diamond-cubic Ge, substitutional technetium atom (Tc_Ge), net spin moment: 1 μB for charge 0, 0 μB for charge -1 by r2SCAN meta-GGA (remark: one charge would lose its carrier to a band) => mass-weighted displacement ΔQ between the charge states (0/-1) 0.98 amu^½ Å, largest displacement of an atom between the charge states (0/-1) 0.04 Å
A-type La2O3, bismuth incorporated on the lanthanum sublattice (Bi_La), net spin moment: 1 μB for charge +1, 0 μB for charge 0 by DD-r²SCAN (remark: one charge is never the lowest (negative U)) => mass-weighted displacement ΔQ between the charge states (+1/0) 2.26 amu^½ Å, largest displacement of an atom between the charge states (+1/0) 0.13 Å
beta-Ga2O3 [C2/m], P on O's site, on the O site with 3 Ga neighbours at a mean 1.91 Å, net spin 0 μB at charge +1 and 1 μB at charge 0, in a metastable form at charge +1 by r2SCAN meta-GGA (remark: one charge is never the lowest (negative U)) => mass-weighted displacement ΔQ between the charge states (+1/0) 5.59 amu^½ Å, largest displacement of an atom between the charge states (+1/0) 0.87 Å
wurtzite GaN [P63mc], Li on Ga's site next to Sc on Ga's site, net spin 2 μB at charge 0 and 1 μB at charge -1 by r2SCAN meta-GGA (remark: the spin is unsure) => mass-weighted displacement ΔQ between the charge states (0/-1) 1.04 amu^½ Å, largest displacement of an atom between the charge states (0/-1) 0.11 Å
diamond cubic Si [Fd-3m], Se on Si's site next to Zn on Si's site, net spin 1 μB at charge +1 and 0 μB at charge 0 by DD-r²SCAN => mass-weighted displacement ΔQ between the charge states (+1/0) 1.15 amu^½ Å, largest displacement of an atom between the charge states (+1/0) 0.07 Å
alpha-quartz SiO2 [P3221], germanium–tin complex (Ge_Si–Sn_Si), net spin moment: 0 μB for charge 0, 1 μB for charge -1 by r2SCAN meta-GGA (remark: the same atoms are lower as another defect) => mass-weighted displacement ΔQ between the charge states (0/-1) 5.75 amu^½ Å, largest displacement of an atom between the charge states (0/-1) 0.63 Å
wurtzite AlN [P63mc], Zn on Al's site next to a vacancy of N, net spin 1 μB at charge +1 and 0 μB at charge 0 by DD-r²SCAN => mass-weighted displacement ΔQ between the charge states (+1/0) 2.95 amu^½ Å, largest displacement of an atom between the charge states (+1/0) 0.34 Å
antiferrodistortive SrTiO3, cadmium incorporated on the titanium sublattice (Cd_Ti), net spin moment: 1 μB for charge -1, 0 μB for charge -2 by HISS (remark: one charge is never the lowest (negative U); depends on the cell's size; may include a distortion of the host itself) => mass-weighted displacement ΔQ between the charge states (-1/-2) 4.60 amu^½ Å, largest displacement of an atom between the charge states (-1/-2) 0.32 Å
β-Si3N4 [P63/m], carbon–vacancy complex (C_N–V_N), 3-fold Si-coordinated N site (mean distance 1.73 Å) and 3-fold Si-coordinated N site (mean distance 1.74 Å), total magnetic moment 1 μB for q = +1 and 0 μB for q = 0, metastable configuration for q = +1 by HSE06 hybrid DFT (remark: one charge is never the lowest (negative U)) => mass-weighted displacement ΔQ between the charge states (+1/0) 3.85 amu^½ Å, largest displacement of an atom between the charge states (+1/0) 0.61 Å
corundum (Al2O3), arsenic incorporated on the aluminum sublattice (As_Al), net spin moment: 0 μB for charge 0, 1 μB for charge -1 by DD-r²SCAN => mass-weighted displacement ΔQ between the charge states (0/-1) 5.22 amu^½ Å, largest displacement of an atom between the charge states (0/-1) 0.56 Å
diamond (C), substitutional titanium atom (Ti_C), net spin moment: 0 μB for charge 0, 1 μB for charge -1 by r2SCAN meta-GGA => mass-weighted displacement ΔQ between the charge states (0/-1) 3.64 amu^½ Å, largest displacement of an atom between the charge states (0/-1) 0.48 Å
zircon-type ZrSiO4, oxygen vacancy (V_O), net spin moment: 1 μB for charge +1, 0 μB for charge 0 by DD-r²SCAN (remark: one charge is never the lowest (negative U)) => mass-weighted displacement ΔQ between the charge states (+1/0) 2.56 amu^½ Å, largest displacement of an atom between the charge states (+1/0) 0.25 Å
zinc-blende GaP [F-43m], rhodium incorporated on the gallium sublattice (Rh_Ga), net spin moment: 1 μB for charge +1, 0 μB for charge 0 by DD-r²SCAN (remark: the spin is unsure) => mass-weighted displacement ΔQ between the charge states (+1/0) 4.03 amu^½ Å, largest displacement of an atom between the charge states (+1/0) 0.21 Å
a Si vacancy near the interface of Al2O3 on 4H-SiC(0001), 1.4 Å into the 4H-SiC from interface 2, the C face, (000-1), of 4H-SiC against Al2O3, at a site bonded to 4 C by HSE06 hybrid DFT (remark: one site in one model; the defect moves or rebonds away from this site; includes a wider rearrangement of the stack; not converged with the cell's size; this method missed its lab check; includes rebonding) => mass-weighted displacement ΔQ between the charge states (+2/0) 12.3 amu^½ Å
3C-SiC [F-43m], cobalt incorporated on the silicon sublattice (Co_Si), net spin moment: 0 μB for charge +1, 1 μB for charge 0 by r2SCAN meta-GGA => mass-weighted displacement ΔQ between the charge states (+1/0) 0.74 amu^½ Å, largest displacement of an atom between the charge states (+1/0) 0.08 Å
cubic Y2O3 [Ia-3], Ti on Y's site, on the Y site with 6 O neighbours at a mean 2.28 Å, net spin 0 μB at charge +1 and 1 μB at charge 0 by DD-r²SCAN => mass-weighted displacement ΔQ between the charge states (+1/0) 1.63 amu^½ Å, largest displacement of an atom between the charge states (+1/0) 0.14 Å
m-ZrO2, cadmium incorporated on the zirconium sublattice (Cd_Zr), net spin moment: 1 μB for charge +1, 0 μB for charge 0 by DD-r²SCAN (remark: the same atoms are lower as another defect) => mass-weighted displacement ΔQ between the charge states (+1/0) 2.67 amu^½ Å, largest displacement of an atom between the charge states (+1/0) 0.18 Å
interstitial O atom in the vicinity of the a-Al2O3/a-InGaZn4O7 interface, 5.1 Å from interface 1 in a-Al2O3, bonded to 3 Al for q = 0 and to 3 Al for q = -2 by HSE06 hybrid DFT (remark: one site in one model; the defect moves or rebonds away from this site; this method missed its lab check; includes rebonding) => mass-weighted displacement ΔQ between the charge states (0/-1) 17.5 amu^½ Å
InGaZnO4 [P2/m], tungsten–oxygen complex (W_In–O_i), ordered cation arrangement, at the In site with 6 O nearest neighbours, mean distance 2.19 Å, net magnetization 1 μB in charge state +2 and 0 μB in charge state +1, metastable structure in charge state +2 by HISS (remark: one charge is never the lowest (negative U)) => mass-weighted displacement ΔQ between the charge states (+2/+1) 5.88 amu^½ Å, largest displacement of an atom between the charge states (+2/+1) 0.30 Å
Hf_Si defect near the polar-face SiO2/4H-SiC interface, 2.5 Å into the amorphous SiO2 from interface 2, the C face, (000-1), of 4H-SiC against SiO2, at a site bonded to 1 C + 3 O by HSE06 hybrid DFT (remark: one site in one model; includes a wider rearrangement of the stack; its rebonding leaves an atom further out short of a bond; this method missed its lab check; includes rebonding) => mass-weighted displacement ΔQ between the charge states (+1/-1) 6.0 amu^½ Å
cubic In2O3, technetium incorporated on the indium sublattice (Tc_In), indium site having 6 oxygen neighbours, mean distance 2.19 Å, excess of spin-up over spin-down worth 2 μB at charge +2 and 3 μB at charge +1, charge +1 relaxed to a metastable form by HSE06 hybrid DFT => mass-weighted displacement ΔQ between the charge states (+2/+1) 2.31 amu^½ Å, largest displacement of an atom between the charge states (+2/+1) 0.18 Å
an O vacancy near the interface of amorphous Al2O3 on β-Ga2O3(-201), 3.1 Å into the amorphous Al2O3 from interface 1, at a site bonded to 3 Al by HSE06 hybrid DFT (remark: one site in one model; one charge is only metastable; a lower structure may be missing; this method missed its lab check; includes rebonding) => mass-weighted displacement ΔQ between the charge states (+2/0) 8.3 amu^½ Å
monoclinic HfO2, tungsten–vacancy complex (W_Hf–V_Hf), net spin moment: 0 μB for charge -2, 1 μB for charge -3 by r2SCAN meta-GGA => mass-weighted displacement ΔQ between the charge states (-2/-3) 1.83 amu^½ Å, largest displacement of an atom between the charge states (-2/-3) 0.15 Å
H_i near the amorphous-SiO2/β-Ga2O3(010) heterointerface, distance to interface 2 = 0.6 Å, in a-SiO2, CN(O) = 1 at q = +1, CN(Ga) = 1 at q = -1 by HSE06 hybrid DFT (remark: one site in one model; one charge is only metastable; this method missed its lab check; includes rebonding) => mass-weighted displacement ΔQ between the charge states (+1/0) 8.4 amu^½ Å